Simulation summary

LDA run on TiS2 (P63/mmc), sheet, 2 layers finished: IP = 6.45 eV